DFT results

With MACE-MPA-0 (machine-learned potential), we obtain for hexagonal AgSnSr (P-6m2) a G_Hill of 24.86 GPa, an E_Hill of 60.98 GPa, a C11 of 87.08 GPa, a C12 of 30.63 GPa, a C13 of 19.43 GPa and a C33 of 44.20 GPa. With PET-OMat-S (machine-learned potential), we obtain for orthorhombic CuHfLiSn4Ti (Pmm2) a G_Hill of 41.27 GPa, an E_Hill of 105.8 GPa, a Poisson's ratio (Voigt–Reuss–Hill average) of 0.281, a polycrystalline P-wave velocity of 4.092 km s⁻¹, a polycrystalline transverse sound velocity of 2.258 km s⁻¹ and a θD^el of 276.9 K. With SevenNet-0 (machine-learned potential), we obtain for α-AgGaO2 (R-3m) a G_Hill of 39.31 GPa, an E_Hill of 107.0 GPa, a C11 of 196.9 GPa, a C12 of 80.23 GPa, a C13 of 69.75 GPa and a C33 of 342.1 GPa. Calculations on tetragonal Hg2MgTe3 (I4/mmm) with MACE-MPA-0 (machine-learned potential) yield a G_Hill of 11.41 GPa, an E_Hill of 28.90 GPa, a C11 of 63.70 GPa, a C12 of 35.79 GPa, a C13 of 11.23 GPa and a C33 of 12.68 GPa. Calculations on monoclinic CoTa (P21/m) with PET-OMat-S (machine-learned potential) yield a G_Hill of 80.89 GPa, an E_Hill of 216.4 GPa, a Poisson's ratio (Voigt–Reuss–Hill average) of 0.338, a polycrystalline P-wave velocity of 4.885 km s⁻¹, a polycrystalline transverse sound velocity of 2.417 km s⁻¹ and a θD^el of 332.1 K. Calculations on hexagonal AlAsHRb (P63mc) with MACE-MPA-0+D3(BJ) (machine-learned potential) yield a G_Hill of 21.22 GPa, an E_Hill of 53.76 GPa, a C11 of 74.72 GPa, a C12 of 36.28 GPa, a C13 of 19.52 GPa and a C33 of 55.06 GPa. Calculations on trigonal AcCoO6Ru (P-31m) with PET-OMat-S (machine-learned potential) yield a G_Hill of 35.89 GPa, an E_Hill of 96.71 GPa, a maximum phonon frequency at Γ (simulation cell) of 636.0 cm⁻¹, a relative energy E_rel (reference: P312 ordering) of 69.58 meV/atom, a Poisson's ratio (Voigt–Reuss–Hill average) of 0.347 and a polycrystalline P-wave velocity of 4.824 km s⁻¹. Calculations on monoclinic C5H8Cl8V2O5 (P21/c) (lattice fixed to that of C5H8Cl8Nb2O5) with rVV10 yield a G_Hill of 3.19 GPa, an E_Hill of 8.24 GPa and a Poisson's ratio (Voigt–Reuss–Hill average) of 0.289. Calculations on W2InC (P63/mmc) with PET-OMat-S (machine-learned potential) yield a G_Hill of 82.47 GPa, an E_Hill of 215.9 GPa, a C11 of 294.0 GPa, a C12 of 116.1 GPa, a C13 of 139.2 GPa and a C33 of 322.5 GPa. With SevenNet-l3i5 (machine-learned potential), we obtain for Sc2Te (P63mc) a G_Hill of 22.88 GPa, an E_Hill of 58.85 GPa, a C11 of 67.56 GPa, a C12 of 28.59 GPa, a C13 of 37.10 GPa and a C33 of 74.78 GPa. With PET-OMat-S (machine-learned potential), we obtain for tetragonal AgHf5In4 (P4/mmm) a G_Hill of 46.12 GPa, an E_Hill of 119.6 GPa, a C11 of 151.2 GPa, a C12 of 73.98 GPa, a C13 of 70.16 GPa and a C33 of 149.3 GPa. Calculations on monoclinic InLaSe4TlY (P2/m) with PET-MAD-S 1.6 (machine-learned potential) yield a G_Hill of 22.06 GPa, an E_Hill of 55.69 GPa, a Poisson's ratio (Voigt–Reuss–Hill average) of 0.262, a polycrystalline P-wave velocity of 3.413 km s⁻¹, a polycrystalline transverse sound velocity of 1.938 km s⁻¹ and a θD^el of 205.3 K. With PET-OMAD-S (machine-learned potential), we obtain for In2AlP2As (P3m1) a G_Hill of 30.47 GPa, an E_Hill of 79.12 GPa, a C11 of 111.7 GPa, a C12 of 44.98 GPa, a C13 of 37.59 GPa and a C33 of 125.4 GPa. With PET-MAD-S 1.6 (machine-learned potential), we obtain for MgSbF5 (P-1) (on the lattice of MgAuF5) a G_Hill of 18.08 GPa, an E_Hill of 46.78 GPa, a Poisson's ratio (Voigt–Reuss–Hill average) of 0.294, a polycrystalline P-wave velocity of 3.844 km s⁻¹, a polycrystalline transverse sound velocity of 2.076 km s⁻¹ and a θD^el of 288.8 K. With PET-MAD-S 1.6 (machine-learned potential), we obtain for orthorhombic AuNb6V (Amm2) a G_Hill of 42.06 GPa, an E_Hill of 115.0 GPa, a Poisson's ratio (Voigt–Reuss–Hill average) of 0.368, a polycrystalline P-wave velocity of 4.580 km s⁻¹, a polycrystalline transverse sound velocity of 2.095 km s⁻¹ and a θD^el of 271.1 K. With PET-OMat-S (machine-learned potential), we obtain for cubic Ba2MnO6U (Fm-3m) (remark: doubtful: the cell is unstable against strain in DFT) a G_Hill of 52.11 GPa, an E_Hill of 133.0 GPa, a C11 of 158.7 GPa, a C12 of 69.44 GPa, a C44 of 57.79 GPa and a Poisson's ratio (Voigt–Reuss–Hill average) of 0.277. With PET-MAD-S 1.6 (machine-learned potential), we obtain for monoclinic Ag2CuLa2 (C2/m) a G_Hill of 16.94 GPa, an E_Hill of 46.53 GPa, a Poisson's ratio (Voigt–Reuss–Hill average) of 0.374, a polycrystalline P-wave velocity of 3.345 km s⁻¹, a polycrystalline transverse sound velocity of 1.503 km s⁻¹ and a θD^el of 173.4 K. With DFT-LDA, we obtain for rhombohedral Co3FeSc2 (R-3m) (remark: doubtful) a G_Hill of 73.92 GPa, an E_Hill of 195.7 GPa, a C11 of 290.7 GPa, a C12 of 114.0 GPa, a C13 of 134.0 GPa and a C33 of 323.2 GPa. With PET-OMat-S (machine-learned potential), we obtain for Re2Co2Pd2GaAl (P-4m2) a G_Hill of 51.05 GPa, an E_Hill of 141.6 GPa, a C11 of 233.5 GPa, a C12 of 205.1 GPa, a C13 of 170.6 GPa and a C33 of 330.6 GPa. With PET-OMat-S (machine-learned potential), we obtain for NbCo4Ti5 (P4/mmm) a G_Hill of 49.38 GPa, an E_Hill of 133.4 GPa, a C11 of 210.5 GPa, a C12 of 131.9 GPa, a C13 of 119.4 GPa and a C33 of 183.6 GPa. Calculations on CdO (Fm-3m) with SevenNet-l3i5 (machine-learned potential) yield a G_Hill of 42.17 GPa, an E_Hill of 113.9 GPa, a total energy per atom referenced to the wurtzite (B4) structure of -7.24 meV/atom, a Poisson's ratio (Voigt–Reuss–Hill average) of 0.351, a polycrystalline P-wave velocity of 4.859 km s⁻¹ and a polycrystalline transverse sound velocity of 2.328 km s⁻¹. With PET-MAD-S 1.6 (machine-learned potential), we obtain for LaLiIn (P63/mmc) a G_Hill of 20.01 GPa, an E_Hill of 51.44 GPa, a Poisson's ratio (Voigt–Reuss–Hill average) of 0.286, a polycrystalline P-wave velocity of 3.480 km s⁻¹, a polycrystalline transverse sound velocity of 1.906 km s⁻¹ and a θD^el of 213.0 K. Calculations on tetragonal AsCsMg4N2 (P4/mmm) with PET-MAD-S 1.6 (machine-learned potential) yield a G_Hill of 26.82 GPa, an E_Hill of 66.42 GPa, a C11 of 143.4 GPa, a C12 of 13.06 GPa, a C13 of 5.35 GPa and a C33 of 69.97 GPa. Calculations on tetragonal CFe2RuZn (P4/mmm) with MACE-MPA-0 (machine-learned potential) yield a G_Hill of 93.86 GPa, an E_Hill of 241.5 GPa, a C11 of 322.1 GPa, a C12 of 120.0 GPa, a C13 of 104.9 GPa and a C33 of 396.4 GPa.